Calculated properties

[a learned potential, at 300 K with vibrations, on a structure that the potential relaxed and DFT didn't] IrRu15Si16 [Fm-3m, cubic]: mean atomic volume at T = 300 K from a machine-learned force field with lattice vibrations = 12.44 Å³ per atom
[a learned potential, at 300 K with vibrations, on a structure that the potential relaxed and DFT didn't] La3AsS2 [I4/mmm, tetragonal]: mean atomic volume at T = 300 K from a machine-learned force field with lattice vibrations = 26.37 Å³ per atom
[a learned potential, at 300 K with vibrations, on a structure that the potential relaxed and DFT didn't] Mo2TaC3 [P63/mmc, hexagonal]: mean atomic volume at T = 300 K from a machine-learned force field with lattice vibrations = 10.55 Å³ per atom
[a learned potential, at 300 K with vibrations, on a structure that the potential relaxed and DFT didn't] Ba4RbO4 [I4/m, tetragonal]: mean atomic volume at T = 300 K from a machine-learned force field with lattice vibrations = 24.89 Å³ per atom